Simulation summary

r²SCAN+rVV10 predicts that PtTe₂ (P3̄m1) has a bulk modulus K of 57 GPa.